{"compound": "TiNbO4(110) surface", "space_group": "I4_1md", "system": "film thickness 7.1 Å", "method": "HSE06", "density of states within about 0.2 eV of the Fermi level [states/eV per atom]": 0.135}
{"compound": "cubic aluminum nitride", "space_group": "F-43m", "method": "LDA", "longitudinal speed of sound in a polycrystal [km/s]": 10.57, "transverse speed of sound in a polycrystal [km/s]": 6.187, "elastic Debye temperature [K]": 942.9, "measured": "AlN (P63mc): longitudinal speed of sound = 10.4 km/s; AlN (wurtzite, P63mc): transverse speed of sound = 6333 m/s, Debye temperature = 950 K (0 K, calorimetric)"}
{"compound": "MnP-type palladium monogermanide", "method": "PBEsol", "density of states within about 0.4 eV of the Fermi level [states/eV per atom]": 0.279}
{"compound": "neptunium hexaboride (NpB6)", "space_group": "P4/mmm", "system": "neutral Np vacancy, 28-atom supercell", "method": "PBEsol", "remark": "doubtful: the moment doesn't fit the electron count, so bands are partly filled on this k-mesh", "net spin moment of the cell [μB]": 4.111, "largest spin moment on one atom [μB]": 3.553}
{"compound": "ZrS", "space_group": "P4/nmm", "system": "(100) surface, 5.4 Å film", "method": "HSE06", "remark": "doubtful: it includes the strain energy of another functional's geometry", "surface energy [J/m2]": 1.40}
{"compound": "D019 Ni3In", "system": "Y at the In position, on 1 of 6 sublattice sites", "method": "r²SCAN", "remark": "doubtful: the average over energy may be far from the value at the Fermi level itself, and can even change the other way", "spin polarisation near the Fermi level [%]": -38.29}
{"compound": "TiW4", "space_group": "I4/m", "method": "EAM (force field)", "bulk modulus [GPa]": 246}
{"compound": "Ba5Bi2O2", "space_group": "C2/m", "method": "MACE-MPA-0 (machine-learned potential)", "shear modulus (Hill average) [GPa]": 13.42, "Young's modulus (Hill average) [GPa]": 34.28, "Poisson's ratio (Hill average)": 0.277, "longitudinal speed of sound in a polycrystal [km/s]": 2.749, "transverse speed of sound in a polycrystal [km/s]": 1.526, "elastic Debye temperature [K]": 152.7}
{"compound": "CoPt3", "system": "thin film exposing the (111) face, ca. 11 Å thick, outermost cobalt exchanged for zinc", "method": "PBEsol+DMFT", "largest lasting moment of a d shell in the paramagnet [μB]": 1.704, "largest instantaneous moment of a d shell [μB]": 1.940}
{"compound": "Ga6N2P3As", "space_group": "P3m1", "method": "HSE12", "theoretical gap between filled and empty levels [eV]": 0.000}
{"compound": "Mn2Rh3Ge", "space_group": "P-3m1", "method": "HSE06", "net magnetic moment [μB/atom]": 1.57}
{"compound": "InGeBr3(10-11) surface", "space_group": "R-3", "system": "film thickness 12.2 Å", "method": "HSEsol", "theoretical band gap [eV]": 2.33}
{"compound": "ordered Cd0.125Hg0.375Zn0.5Te", "space_group": "Pmm2", "system": "Al at the Hg position (site 2 of 2), on 1 of 6 sublattice sites", "method": "PBEsol", "substitution energy [eV]": 0.19}
{"compound": "YPd3Au4", "space_group": "I4/mmm", "system": "(100) surface, 8.1 Å film", "method": "r²SCAN", "mean distance to the nearest neighbour [Å]": 2.809, "distance between the film's outermost nuclei [Å]": 6.380, "shortest distance between two atoms [Å]": 2.763}
{"compound": "WPd12Sn3", "space_group": "P4/mmm", "system": "Pt at the Pd position (site 3 of 5), with 4.17% platinum", "method": "PBEsol", "density of states within about 0.4 eV of the Fermi level [states/eV per atom]": 0.500}
{"compound": "SrAc2S2H4(100) surface", "space_group": "I4/mmm", "system": "film thickness 4.2 Å", "method": "vdW-DF-cx", "electron affinity [eV]": 2.15}
{"compound": "Ga5AlPSb5", "space_group": "P1", "system": "neutral P antisite on the Ga site (site 3 of 5), 24-atom cell, μi = μi(pure element)", "method": "r²SCAN+SOC", "formation energy [eV]": 2.07}
{"compound": "Nb5Ge", "space_group": "Cmmm", "method": "PBEsol", "volume [Å³/atom]": 17.0}
{"compound": "Co5Ge3", "space_group": "P63/mcm", "system": "Pb substituting for Ge, 1 in 12", "method": "r²SCAN", "substitution energy [eV]": 1.84}
{"compound": "RhPd2Cu5", "space_group": "Fmmm", "system": "Pt at the Rh position, on 1 of 4 sublattice sites", "method": "MACE-MPA-0 (machine-learned potential)", "substitution energy [eV]": -0.72}
{"compound": "Co4Cu", "space_group": "I4/m", "method": "SevenNet-l3i5 (machine-learned potential)", "lowest optical phonon at the zone centre (negative if imaginary) [cm⁻¹]": 156.3}
{"compound": "B8P2As2Bi3Sb", "space_group": "Pm", "method": "PET-OMAD-S (machine-learned potential)", "volume [Å³/atom]": 15.9}
{"compound": "CaCo5", "space_group": "P6/mmm", "system": "Ta at the Ca position, on 1 of 6 sublattice sites", "method": "LDA", "remark": "doubtful: it includes the strain energy of another functional's geometry", "substitution energy [eV]": -0.68}
{"compound": "BiSbP2", "space_group": "Pm", "method": "r²SCAN", "lattice constant a [Å]": 4.283, "lattice constant b [Å]": 4.012, "lattice constant c [Å]": 5.876, "density [g/cm³]": 6.483, "mean distance to the nearest neighbour [Å]": 2.646, "mean distance from P to its 6 nearest neighbours [Å]": 2.957}